Relaxed structures from a DFT study of interstitial B at the C core of the basal 30° Shockley partial in SiC (P63mc)

They can include metastable forms and reference structures, such as a clean host or a free molecule. Learned potentials proposed many of the starting structures, and made any amorphous part.

The defect in the dipole's cell (BC448Si448, charge -1), relaxed in r2SCAN:
897
Lattice="19.1785 -20.1684 -0.681 18.2296 20.1684 0.7312 0 0 12.3107" pbc="T T T"
C 15.392 -0.33 0.024
C 19.054 -2.835 0.134
Si 15.481 -2.218 0.144
Si 20.818 -2.2 0.118
Si 11.787 0.267 0.057
C 17.265 -17.957 0.208
Si 20.832 -17.333 0.22
C 15.56 -5.374 0.243
C 20.897 -5.355 0.234
Si 19.105 -4.729 0.212
C 13.733 -2.86 0.203
C 24.433 -2.801 0.18
Si 26.208 -2.138 0.196
C 15.55 -15.434 0.291
C 20.884 -15.442 0.268
Si 19.112 -14.809 0.271
C 19.14 -12.913 0.296
C 24.5 -12.926 0.333
Si 15.584 -12.287 0.322
Si 20.926 -12.291 0.302
C 15.592 -10.403 0.316
C 20.932 -10.399 0.308
Si 17.368 -9.771 0.298
Si 22.714 -9.765 0.333
C 12.033 -7.89 0.334
C 17.361 -7.879 0.274
C 22.706 -7.863 0.322
Si 15.58 -7.257 0.282
Si 20.918 -7.245 0.282
Si 13.777 -4.747 0.269
Si 24.473 -4.698 0.277
C 13.805 -12.903 0.36
C 10.257 -10.39 0.415
C 26.288 -10.404 0.401
Si 12.036 -9.77 0.362
Si 10.255 -7.273 0.386
Si 26.284 -7.213 0.401
C 10.253 -5.403 0.377
C 26.28 -5.3 0.363
Si 10.229 -2.249 0.373
C 10.213 -0.462 0.359
Si 28.071 -9.769 0.469
C 28.066 -7.856 0.489
Si 8.482 -4.779 0.489
C 31.671 -5.351 0.606
Si 29.894 -4.7 0.551
C 8.481 -2.917 0.553
C 29.938 -2.802 0.61
C 3.211 -2.847 0.682
Si 4.992 -2.22 0.67
Si 31.751 -2.192 0.699
C 5.049 -0.329 0.793
C 31.877 -0.297 0.846
Si 8.657 0.249 0.771
Si 3.311 0.311 0.81
Si 30.141 0.344 0.916
Si 35.414 0.321 0.857
C 3.417 2.203 0.91
C 30.201 2.242 1.029
Si 7.045 2.791 0.995
Si 33.737 2.846 0.971
C 7.084 4.691 1.035
Si 5.302 5.338 0.994
C 8.826 2.139 1.073
Si 28.48 2.972 1.142
Si 32.016 5.375 1.07
Si 7.112 7.857 1.065
C 28.49 4.827 1.161
Si 10.702 5.296 1.163
Si 26.71 5.422 1.238
C 10.693 7.215 1.153
C 26.709 7.298 1.227
Si 12.474 7.853 1.224
Si 28.488 7.907 1.166
C 12.465 9.756 1.229
Si 24.926 10.4 1.22
C 24.926 12.278 1.211
C 25 2.252 1.313
Si 12.535 2.785 1.348
C 12.506 4.689 1.272
C 23.184 4.753 1.319
Si 16.079 5.349 1.33
Si 21.405 5.372 1.339
C 16.054 7.247 1.291
C 21.385 7.264 1.309
Si 17.828 7.875 1.308
Si 23.154 7.897 1.282
C 17.818 9.765 1.297
C 23.149 9.775 1.263
Si 14.249 10.39 1.271
Si 19.596 10.398 1.295
C 14.252 12.291 1.291
C 19.601 12.291 1.304
Si 12.471 12.922 1.259
Si 17.826 12.914 1.316
Si 23.157 12.909 1.267
C 23.17 14.79 1.301
Si 16.078 15.438 1.35
Si 21.407 15.431 1.345
Si 25.074 0.352 1.434
C 14.361 2.191 1.412
C 19.713 2.216 1.42
Si 17.923 2.836 1.417
Si 23.225 2.865 1.367
C 17.869 4.726 1.356
C 17.848 14.803 1.35
C 16.125 17.333 1.414
Si 17.915 17.963 1.435
C 18.064 -0.322 1.542
C 23.344 -0.298 1.519
Si 19.81 0.32 1.516
C 17.99 19.859 1.524
C 12.773 -0.364 1.61
Si 14.498 0.291 1.557
C 19.931 -17.961 1.746
C 16.395 -2.847 1.688
C 21.731 -2.824 1.682
Si 12.849 -2.243 1.747
Si 18.149 -2.21 1.657
Si 23.501 -2.182 1.682
Si 18.167 -17.33 1.756
C 18.215 -15.44 1.805
Si 16.446 -14.806 1.829
Si 21.794 -14.818 1.817
C 21.818 -12.918 1.841
Si 18.252 -12.291 1.838
C 18.26 -10.403 1.838
Si 20.039 -9.77 1.842
C 14.701 -7.889 1.831
C 20.031 -7.874 1.822
Si 18.247 -7.253 1.807
C 12.914 -5.403 1.831
C 18.226 -5.366 1.762
C 23.582 -5.336 1.818
Si 16.44 -4.739 1.764
Si 21.782 -4.719 1.767
C 27.206 -2.722 1.818
C 16.47 -12.913 1.854
Si 12.924 -12.274 1.908
Si 23.608 -12.299 1.869
C 12.928 -10.399 1.894
C 23.61 -10.4 1.881
Si 14.705 -9.774 1.858
Si 25.394 -9.764 1.929
C 9.364 -7.899 1.936
C 25.388 -7.85 1.929
Si 12.922 -7.275 1.86
Si 23.597 -7.233 1.865
Si 11.138 -4.79 1.9
Si 27.19 -4.656 1.908
C 11.119 -2.924 1.884
Si 9.365 -9.773 1.96
Si 7.588 -7.281 2.008
Si 28.965 -7.225 2.045
C 7.592 -5.416 2.03
C 28.974 -5.318 2.059
Si 5.835 -4.756 2.107
Si 7.643 -2.259 2.119
Si 29.05 -2.16 2.149
Si 32.579 -4.723 2.169
C 5.859 -2.868 2.18
C 32.628 -2.826 2.237
Si 2.344 -2.209 2.236
C 7.713 -0.371 2.244
Si 34.427 -2.202 2.279
C 2.42 -0.315 2.333
Si 0.667 0.317 2.344
Si 5.983 0.283 2.337
Si 27.634 0.55 2.348
C 34.513 -0.307 2.382
Si 32.758 0.329 2.413
C 29.272 -0.293 2.46
C 6.114 2.175 2.499
C 32.842 2.219 2.504
Si 4.344 2.818 2.469
C 4.392 4.712 2.516
Si 31.091 2.862 2.57
C 31.124 4.75 2.615
Si 8.005 5.299 2.597
C 8.009 7.216 2.611
C 27.62 2.369 2.705
Si 9.79 2.717 2.668
C 9.798 4.641 2.67
Si 29.37 5.419 2.692
C 29.376 7.296 2.698
Si 9.794 7.842 2.681
C 9.787 9.752 2.698
Si 25.852 2.918 2.823
C 25.828 4.791 2.795
Si 13.396 5.325 2.812
Si 24.055 5.397 2.842
C 13.377 7.231 2.777
C 24.043 7.281 2.818
Si 15.154 7.864 2.82
Si 20.494 7.884 2.846
Si 25.818 7.905 2.773
C 15.144 9.759 2.815
C 20.486 9.769 2.831
C 25.815 9.777 2.751
Si 11.569 10.39 2.759
Si 16.925 10.393 2.835
Si 22.262 10.401 2.808
C 11.568 12.3 2.783
C 16.93 12.29 2.85
C 22.266 12.288 2.809
Si 15.151 12.914 2.84
Si 20.494 12.914 2.843
C 11.629 2.13 2.878
C 22.361 2.229 2.925
Si 15.249 2.823 2.939
Si 20.581 2.847 2.945
C 15.196 4.715 2.87
C 20.53 4.736 2.89
Si 18.747 5.36 2.888
C 18.722 7.255 2.852
C 15.175 14.807 2.873
C 20.513 14.799 2.878
Si 18.747 15.435 2.898
C 26.054 -0.248 2.988
Si 22.448 0.335 3.038
C 17.052 2.208 2.966
C 18.789 17.329 2.961
C 15.449 -0.335 3.092
C 20.704 -0.312 3.077
Si 11.846 0.23 3.127
Si 17.175 0.311 3.066
C 19.053 -2.835 3.214
Si 15.506 -2.222 3.218
Si 20.816 -2.2 3.198
C 17.267 -17.957 3.284
Si 20.843 -17.338 3.3
C 20.89 -15.446 3.347
Si 19.116 -14.812 3.35
C 15.572 -5.382 3.321
C 20.897 -5.355 3.313
Si 13.791 -4.765 3.345
Si 19.105 -4.73 3.291
C 13.766 -2.88 3.276
C 24.448 -2.789 3.257
Si 26.235 -2.118 3.28
C 15.552 -15.434 3.368
C 13.806 -12.904 3.438
C 19.142 -12.916 3.374
C 24.503 -12.933 3.411
Si 15.585 -12.289 3.4
Si 20.928 -12.295 3.38
C 15.594 -10.407 3.393
C 20.933 -10.402 3.386
Si 12.038 -9.778 3.44
Si 17.37 -9.774 3.376
Si 22.715 -9.767 3.411
C 12.038 -7.902 3.412
C 17.366 -7.883 3.352
C 22.706 -7.865 3.4
Si 15.586 -7.264 3.359
Si 20.918 -7.246 3.36
C 26.282 -5.301 3.439
Si 24.479 -4.691 3.355
C 10.256 -10.391 3.494
C 26.289 -10.409 3.479
Si 28.071 -9.772 3.545
Si 10.255 -7.299 3.463
Si 26.285 -7.214 3.477
C 10.255 -5.441 3.455
Si 10.265 -2.375 3.462
C 28.066 -7.857 3.565
Si 8.484 -4.814 3.558
Si 29.892 -4.701 3.634
C 8.494 -2.956 3.61
C 31.67 -5.352 3.684
C 29.934 -2.804 3.7
Si 4.992 -2.225 3.74
C 3.211 -2.848 3.756
Si 31.745 -2.188 3.783
Si 8.622 0.215 3.76
C 10.302 -0.56 3.855
C 5.087 -0.333 3.87
C 31.856 -0.294 3.943
Si 3.337 0.305 3.885
Si 35.419 0.32 3.931
Si 30.1 0.352 4.011
C 3.435 2.196 3.99
Si 33.738 2.846 4.047
C 8.836 2.093 4.143
C 30.203 2.24 4.113
Si 7.059 2.773 4.075
C 7.092 4.676 4.115
Si 5.309 5.328 4.072
Si 32.018 5.375 4.147
Si 7.115 7.85 4.143
Si 28.474 2.928 4.229
C 28.486 4.803 4.243
Si 10.697 5.274 4.24
C 10.69 7.2 4.231
Si 28.487 7.907 4.244
C 12.506 4.679 4.343
Si 26.712 5.416 4.316
C 26.709 7.294 4.305
Si 12.472 7.847 4.3
C 12.463 9.751 4.306
C 23.149 9.775 4.341
Si 14.247 10.387 4.348
Si 24.926 10.399 4.299
C 24.928 12.278 4.291
Si 12.471 12.921 4.336
Si 23.157 12.905 4.343
C 25 2.261 4.388
Si 12.541 2.779 4.413
Si 23.226 2.866 4.443
C 17.869 4.726 4.435
C 23.183 4.753 4.396
Si 16.078 5.348 4.407
Si 21.405 5.373 4.417
C 16.054 7.246 4.368
C 21.384 7.264 4.387
Si 17.828 7.875 4.386
Si 23.154 7.896 4.359
C 17.818 9.764 4.375
Si 19.596 10.398 4.373
C 14.251 12.29 4.369
C 19.601 12.29 4.381
Si 17.826 12.914 4.393
C 17.849 14.803 4.427
C 23.168 14.783 4.375
Si 16.079 15.437 4.427
Si 21.407 15.429 4.421
Si 25.113 0.369 4.495
C 14.372 2.19 4.481
C 19.713 2.216 4.5
Si 17.923 2.836 4.496
C 16.128 17.332 4.49
Si 17.918 17.963 4.511
C 12.887 -0.371 4.633
C 18.063 -0.32 4.634
C 23.364 -0.289 4.581
Si 14.566 0.295 4.606
Si 19.809 0.32 4.602
C 17.996 19.857 4.596
Si 18.152 -2.209 4.74
C 19.931 -17.962 4.821
Si 18.167 -17.331 4.832
C 18.227 -5.366 4.842
Si 16.442 -4.739 4.844
Si 21.784 -4.718 4.844
C 16.397 -2.846 4.774
C 21.735 -2.821 4.758
Si 12.888 -2.264 4.808
Si 23.505 -2.175 4.755
C 18.215 -15.441 4.882
Si 16.446 -14.806 4.907
Si 21.799 -14.823 4.896
C 16.47 -12.914 4.933
C 21.821 -12.921 4.919
Si 18.252 -12.292 4.916
Si 23.611 -12.302 4.946
C 18.26 -10.404 4.917
Si 14.708 -9.779 4.936
Si 20.039 -9.77 4.919
C 14.709 -7.897 4.909
C 20.031 -7.874 4.9
Si 12.932 -7.29 4.938
Si 18.248 -7.254 4.885
Si 23.598 -7.233 4.941
C 12.934 -5.426 4.909
C 23.583 -5.336 4.892
C 11.175 -3.021 4.936
C 27.197 -2.732 4.898
Si 12.924 -12.275 4.986
C 12.929 -10.399 4.975
C 23.611 -10.402 4.958
Si 9.364 -9.774 5.042
Si 25.395 -9.764 5.005
C 9.363 -7.899 5.021
C 25.388 -7.85 5.006
Si 11.157 -4.849 4.973
Si 27.188 -4.659 4.986
Si 7.589 -7.278 5.092
Si 28.964 -7.227 5.122
C 7.591 -5.406 5.115
C 28.972 -5.323 5.137
Si 5.823 -4.769 5.185
Si 32.581 -4.724 5.246
Si 7.601 -2.322 5.153
Si 29.021 -2.149 5.228
C 7.705 -0.469 5.218
C 5.832 -2.891 5.253
C 32.633 -2.829 5.312
Si 2.347 -2.211 5.312
Si 34.43 -2.202 5.355
C 10.337 -0.525 5.43
C 2.422 -0.317 5.402
Si 0.668 0.316 5.417
Si 6.023 0.262 5.442
C 29.161 -0.263 5.521
C 34.522 -0.307 5.455
Si 32.771 0.33 5.481
C 6.152 2.155 5.594
C 32.846 2.221 5.581
Si 4.364 2.806 5.554
Si 31.095 2.864 5.644
C 4.402 4.703 5.596
C 31.126 4.752 5.692
Si 8.01 5.287 5.679
C 8.011 7.209 5.69
C 27.591 2.373 5.779
Si 9.801 2.663 5.779
C 9.796 4.612 5.756
Si 29.371 5.422 5.762
C 29.377 7.297 5.773
Si 9.793 7.842 5.756
Si 25.817 7.904 5.85
C 9.787 9.752 5.774
C 25.815 9.777 5.83
Si 11.569 10.389 5.836
Si 25.838 2.929 5.898
C 15.194 4.714 5.949
C 25.822 4.798 5.875
Si 13.394 5.324 5.888
Si 24.051 5.401 5.92
C 13.376 7.229 5.852
C 18.722 7.255 5.93
C 24.042 7.283 5.896
Si 15.154 7.864 5.896
Si 20.494 7.884 5.924
C 15.143 9.758 5.893
C 20.486 9.769 5.909
Si 16.925 10.393 5.912
Si 22.262 10.401 5.886
C 11.568 12.299 5.86
C 16.93 12.29 5.927
C 22.266 12.288 5.888
Si 15.151 12.913 5.917
Si 20.494 12.914 5.921
C 15.176 14.806 5.949
B 9.011 -0.356 6.049
C 25.948 -0.285 6.045
C 11.654 2.135 5.955
C 17.046 2.207 6.046
C 22.364 2.23 6.003
Si 15.244 2.823 6.017
Si 20.582 2.847 6.024
C 20.531 4.736 5.968
Si 18.747 5.36 5.966
C 20.514 14.799 5.956
Si 18.747 15.435 5.976
C 18.79 17.329 6.039
Si 11.906 0.246 6.064
Si 22.46 0.335 6.109
Si 27.589 0.554 6.143
C 15.422 -0.331 6.19
C 20.713 -0.311 6.157
Si 17.161 0.311 6.158
C 19.055 -2.834 6.295
C 24.432 -2.801 6.336
Si 15.501 -2.219 6.304
Si 20.819 -2.2 6.277
C 17.266 -17.957 6.361
Si 20.838 -17.336 6.374
C 15.551 -15.435 6.446
C 20.888 -15.445 6.423
Si 19.115 -14.811 6.426
C 17.364 -7.881 6.431
Si 15.584 -7.261 6.438
Si 20.919 -7.246 6.437
C 15.568 -5.377 6.4
C 20.898 -5.355 6.39
Si 13.787 -4.757 6.428
Si 19.106 -4.729 6.37
Si 24.473 -4.698 6.433
C 13.755 -2.866 6.367
Si 10.247 -2.343 6.405
Si 26.207 -2.138 6.352
C 13.805 -12.904 6.517
C 19.141 -12.915 6.452
C 24.505 -12.934 6.489
Si 15.585 -12.288 6.479
Si 20.927 -12.293 6.456
C 15.593 -10.405 6.474
C 20.933 -10.4 6.462
Si 12.036 -9.773 6.519
Si 17.369 -9.773 6.454
Si 22.715 -9.766 6.488
C 12.033 -7.894 6.491
C 22.706 -7.864 6.477
Si 10.25 -7.287 6.548
C 10.245 -5.42 6.537
C 26.28 -5.301 6.518
C 10.257 -10.391 6.574
C 26.289 -10.406 6.554
Si 28.071 -9.771 6.622
C 28.066 -7.857 6.643
Si 26.284 -7.214 6.555
Si 8.475 -4.778 6.648
Si 29.894 -4.7 6.706
C 8.465 -2.888 6.697
C 31.671 -5.351 6.761
C 3.21 -2.848 6.836
C 29.938 -2.802 6.765
Si 4.991 -2.225 6.824
Si 31.751 -2.192 6.854
C 5.07 -0.334 6.942
C 31.877 -0.297 7.001
Si 3.323 0.307 6.956
Si 35.416 0.32 7.008
Si 30.141 0.344 7.071
C 3.427 2.198 7.064
Si 33.737 2.845 7.125
C 30.201 2.242 7.184
Si 7.082 2.754 7.189
C 7.102 4.668 7.2
Si 5.314 5.325 7.152
Si 32.016 5.375 7.226
Si 7.115 7.854 7.218
Si 28.48 2.972 7.298
C 28.49 4.827 7.317
Si 10.7 5.293 7.316
C 10.691 7.211 7.304
Si 28.487 7.906 7.323
C 8.912 2.154 7.368
C 12.503 4.69 7.421
Si 26.71 5.421 7.393
C 16.053 7.246 7.446
C 26.708 7.297 7.383
Si 12.473 7.851 7.376
Si 23.154 7.897 7.438
C 12.465 9.753 7.384
C 23.149 9.776 7.42
Si 14.248 10.389 7.426
Si 24.926 10.4 7.378
C 14.252 12.29 7.446
C 24.927 12.28 7.371
Si 12.471 12.922 7.413
Si 23.156 12.906 7.425
C 25 2.252 7.469
Si 12.538 2.794 7.502
Si 23.225 2.865 7.523
C 17.867 4.726 7.512
C 23.184 4.753 7.475
Si 16.077 5.348 7.485
Si 21.405 5.373 7.496
C 21.385 7.264 7.465
Si 17.828 7.875 7.463
C 17.818 9.765 7.452
Si 19.596 10.398 7.45
C 19.601 12.291 7.459
Si 17.826 12.914 7.47
C 17.849 14.803 7.505
C 23.168 14.784 7.46
Si 16.078 15.437 7.504
Si 21.406 15.429 7.501
Si 25.074 0.352 7.59
C 14.354 2.193 7.561
C 19.71 2.216 7.577
Si 17.92 2.836 7.575
C 16.127 17.333 7.568
Si 17.917 17.963 7.588
C 12.704 -0.347 7.716
C 18.058 -0.32 7.713
C 23.345 -0.298 7.676
Si 14.471 0.298 7.685
Si 19.806 0.32 7.68
C 17.993 19.858 7.671
C 21.732 -2.824 7.839
Si 18.148 -2.209 7.82
Si 23.502 -2.182 7.839
Si 8.998 0.278 7.805
C 19.927 -17.959 7.897
Si 18.164 -17.329 7.909
C 18.225 -5.364 7.92
Si 16.439 -4.736 7.924
Si 21.782 -4.719 7.924
C 16.392 -2.843 7.855
Si 12.837 -2.231 7.887
C 18.213 -15.439 7.959
Si 16.445 -14.805 7.984
Si 21.79 -14.813 7.973
C 16.47 -12.912 8.01
C 21.817 -12.915 7.996
Si 18.252 -12.29 7.993
Si 23.608 -12.299 8.023
C 18.26 -10.402 7.994
C 23.611 -10.399 8.035
Si 14.703 -9.77 8.014
Si 20.039 -9.769 7.996
C 14.697 -7.883 7.986
C 20.03 -7.873 7.978
Si 12.916 -7.265 8.016
Si 18.246 -7.252 7.963
Si 23.598 -7.232 8.02
C 12.903 -5.386 7.986
C 23.582 -5.336 7.974
Si 11.125 -4.766 8.043
C 11.094 -2.872 7.993
C 27.206 -2.722 7.973
Si 12.923 -12.273 8.065
C 12.927 -10.396 8.053
Si 9.364 -9.768 8.121
Si 25.395 -9.763 8.082
C 9.361 -7.892 8.101
C 25.388 -7.849 8.084
Si 27.19 -4.656 8.063
Si 7.587 -7.269 8.169
Si 28.965 -7.225 8.199
C 7.591 -5.395 8.195
C 28.974 -5.318 8.214
Si 5.828 -4.751 8.266
Si 32.579 -4.723 8.324
C 5.838 -2.866 8.341
Si 7.596 -2.218 8.32
Si 29.05 -2.16 8.304
C 32.628 -2.826 8.392
Si 2.342 -2.209 8.391
Si 34.427 -2.201 8.434
C 2.412 -0.314 8.477
C 34.515 -0.306 8.535
Si 0.662 0.318 8.492
Si 5.912 0.306 8.534
Si 27.635 0.55 8.504
C 29.273 -0.293 8.615
Si 32.759 0.329 8.567
Si 4.333 2.83 8.628
C 7.561 -0.364 8.678
C 6.097 2.189 8.67
C 32.842 2.22 8.659
Si 31.091 2.862 8.725
C 4.388 4.72 8.673
C 31.124 4.75 8.771
Si 8.007 5.314 8.76
Si 29.37 5.42 8.848
C 8.008 7.226 8.768
Si 9.795 7.849 8.835
C 27.62 2.369 8.861
Si 9.82 2.807 8.899
C 9.809 4.697 8.856
C 13.375 7.235 8.931
C 29.376 7.296 8.854
Si 25.818 7.906 8.928
C 9.788 9.757 8.852
C 25.816 9.779 8.908
Si 11.57 10.392 8.914
C 11.569 12.301 8.938
Si 25.853 2.919 8.978
C 15.192 4.714 9.026
C 20.529 4.736 9.046
C 25.828 4.791 8.951
Si 13.394 5.331 8.969
Si 18.746 5.36 9.044
Si 24.055 5.398 8.997
C 18.722 7.255 9.008
C 24.044 7.282 8.974
Si 15.154 7.866 8.974
Si 20.493 7.884 9.002
C 15.144 9.76 8.97
C 20.485 9.769 8.987
Si 16.925 10.394 8.99
Si 22.261 10.402 8.964
C 16.93 12.291 9.005
C 22.265 12.288 8.967
Si 15.152 12.915 8.994
Si 20.493 12.914 8.999
C 15.175 14.807 9.027
C 20.512 14.8 9.034
C 26.055 -0.248 9.144
C 11.647 2.191 9.052
C 17.039 2.207 9.122
C 22.359 2.23 9.081
Si 15.238 2.822 9.098
Si 20.579 2.847 9.102
Si 18.746 15.435 9.054
C 18.788 17.329 9.116
C 20.703 -0.312 9.235
Si 17.135 0.311 9.225
Si 22.448 0.335 9.194
C 10.107 -0.369 9.273
C 15.377 -0.328 9.254
Si 11.805 0.297 9.257
C 17.265 -17.956 9.438
Si 19.104 -4.729 9.448
C 13.727 -2.851 9.437
C 19.052 -2.835 9.373
C 24.449 -2.789 9.412
Si 15.478 -2.216 9.377
Si 20.815 -2.2 9.355
Si 26.236 -2.118 9.435
Si 20.827 -17.329 9.453
C 15.551 -15.434 9.523
C 20.882 -15.439 9.501
Si 19.111 -14.808 9.504
C 19.139 -12.912 9.529
Si 20.925 -12.29 9.534
C 15.591 -10.401 9.55
C 20.932 -10.398 9.541
Si 17.368 -9.77 9.531
C 17.359 -7.877 9.507
Si 15.578 -7.255 9.515
Si 20.918 -7.245 9.515
C 15.557 -5.37 9.476
C 20.896 -5.355 9.469
Si 13.774 -4.741 9.505
Si 24.479 -4.691 9.51
Si 10.2 -2.236 9.547
C 13.806 -12.903 9.593
C 24.5 -12.923 9.567
Si 15.584 -12.286 9.555
C 26.288 -10.402 9.634
Si 12.036 -9.767 9.596
Si 22.714 -9.765 9.565
C 12.031 -7.885 9.568
C 22.706 -7.864 9.554
Si 10.253 -7.267 9.621
Si 26.285 -7.213 9.632
C 10.249 -5.394 9.608
C 26.282 -5.3 9.594
C 10.257 -10.387 9.65
Si 28.071 -9.768 9.7
C 28.067 -7.855 9.72
Si 8.479 -4.767 9.726
C 31.671 -5.35 9.839
Si 29.892 -4.701 9.789
C 8.471 -2.899 9.791
C 3.203 -2.847 9.916
C 29.934 -2.804 9.855
Si 4.978 -2.213 9.906
Si 31.746 -2.188 9.938
C 5.006 -0.323 10.036
Si 3.286 0.315 10.046
C 31.857 -0.293 10.097
Si 35.417 0.321 10.085
C 3.41 2.208 10.142
Si 8.613 0.258 10.206
Si 30.101 0.352 10.166
Si 7.038 2.8 10.243
Si 33.737 2.847 10.202
Si 5.301 5.341 10.229
C 8.83 2.154 10.347
C 30.204 2.24 10.268
C 7.084 4.697 10.273
Si 32.017 5.376 10.303
Si 7.112 7.861 10.298
Si 28.474 2.929 10.385
C 28.486 4.803 10.398
Si 10.71 5.324 10.409
C 10.696 7.232 10.39
Si 28.487 7.91 10.4
C 24.927 12.283 10.447
C 25 2.261 10.543
C 12.508 4.704 10.508
Si 26.713 5.417 10.471
C 16.053 7.246 10.523
C 21.385 7.265 10.542
C 26.71 7.296 10.46
Si 12.477 7.859 10.458
Si 17.827 7.875 10.541
Si 23.154 7.898 10.515
C 12.467 9.759 10.462
C 17.817 9.765 10.53
C 23.15 9.776 10.497
Si 14.25 10.392 10.504
Si 19.596 10.398 10.528
Si 24.926 10.403 10.454
C 14.253 12.293 10.524
C 19.601 12.291 10.537
Si 12.472 12.923 10.491
Si 17.826 12.914 10.549
Si 23.156 12.91 10.501
C 23.168 14.791 10.536
C 14.358 2.198 10.645
Si 12.543 2.807 10.594
Si 23.226 2.866 10.598
C 17.867 4.725 10.589
C 23.183 4.754 10.551
Si 16.076 5.348 10.563
Si 21.405 5.373 10.572
C 17.849 14.803 10.583
Si 16.078 15.438 10.582
Si 21.404 15.431 10.579
C 16.127 17.333 10.645
C 23.366 -0.289 10.735
Si 25.114 0.37 10.65
C 19.708 2.215 10.654
Si 17.917 2.835 10.652
Si 17.916 17.963 10.666
C 17.994 19.859 10.75
C 12.724 -0.337 10.824
C 18.044 -0.321 10.782
Si 14.466 0.3 10.78
Si 19.797 0.319 10.753
C 16.382 -2.842 10.926
C 21.736 -2.821 10.913
Si 18.141 -2.209 10.893
Si 23.506 -2.175 10.91
C 19.923 -17.958 10.978
Si 18.162 -17.328 10.988
C 18.212 -15.438 11.038
Si 18.245 -7.251 11.04
C 18.222 -5.364 10.997
C 23.583 -5.336 11.048
Si 16.434 -4.734 10.999
Si 21.784 -4.718 10.999
Si 12.826 -2.221 10.973
Si 16.444 -14.804 11.063
Si 21.788 -14.812 11.05
C 16.469 -12.911 11.087
C 21.816 -12.914 11.074
Si 12.924 -12.271 11.141
Si 18.251 -12.289 11.071
Si 23.606 -12.295 11.102
C 12.927 -10.395 11.128
C 18.259 -10.401 11.071
C 23.61 -10.397 11.114
Si 14.703 -9.769 11.091
Si 20.038 -9.768 11.074
C 14.696 -7.881 11.063
C 20.029 -7.872 11.055
Si 12.916 -7.261 11.094
Si 23.598 -7.232 11.096
C 12.901 -5.383 11.063
Si 11.125 -4.75 11.124
Si 27.188 -4.659 11.142
C 11.092 -2.87 11.087
C 27.198 -2.732 11.054
Si 9.366 -9.765 11.195
Si 25.394 -9.761 11.161
C 9.364 -7.886 11.173
C 25.388 -7.848 11.162
Si 7.588 -7.269 11.244
Si 28.964 -7.226 11.278
C 7.592 -5.398 11.269
C 28.972 -5.322 11.293
Si 5.831 -4.748 11.341
Si 32.581 -4.724 11.401
C 5.847 -2.862 11.414
Si 7.621 -2.241 11.383
Si 29.021 -2.149 11.383
C 32.633 -2.828 11.468
Si 2.339 -2.208 11.471
Si 34.43 -2.201 11.511
C 7.638 -0.365 11.606
C 2.399 -0.313 11.569
C 34.523 -0.306 11.611
Si 0.654 0.319 11.578
Si 5.932 0.296 11.581
Si 32.771 0.331 11.636
C 29.161 -0.263 11.676
C 6.095 2.186 11.736
C 32.846 2.221 11.737
Si 4.329 2.828 11.703
C 4.385 4.72 11.75
Si 31.095 2.864 11.799
C 31.126 4.752 11.847
Si 8.006 5.312 11.833
C 8.009 7.226 11.844
C 27.591 2.373 11.934
Si 9.795 2.74 11.925
C 9.8 4.664 11.909
Si 29.371 5.422 11.917
C 29.377 7.298 11.927
Si 9.795 7.854 11.916
C 9.787 9.76 11.932
C 25.823 4.798 12.03
C 13.378 7.236 12.012
Si 25.818 7.906 12.005
C 15.145 9.761 12.048
C 25.817 9.78 11.984
Si 11.57 10.394 11.992
Si 22.262 10.403 12.041
C 11.569 12.302 12.016
C 22.265 12.29 12.043
C 11.636 2.169 12.12
Si 25.838 2.929 12.053
C 15.195 4.715 12.106
C 20.531 4.736 12.122
Si 13.398 5.332 12.051
Si 18.747 5.36 12.12
Si 24.052 5.401 12.075
C 18.722 7.255 12.085
C 24.043 7.284 12.051
Si 15.155 7.867 12.053
Si 20.494 7.884 12.079
C 20.486 9.77 12.064
Si 16.925 10.394 12.068
C 16.93 12.291 12.082
Si 15.152 12.915 12.073
Si 20.493 12.914 12.077
C 15.176 14.807 12.105
C 20.512 14.8 12.112
Si 18.745 15.435 12.132
C 25.949 -0.285 12.2
C 17.043 2.207 12.201
C 22.363 2.23 12.157
Si 15.242 2.822 12.178
Si 20.581 2.846 12.178
C 18.786 17.329 12.196
C 20.711 -0.312 12.305
Si 17.141 0.31 12.304
Si 22.459 0.335 12.26
Si 27.59 0.554 12.298
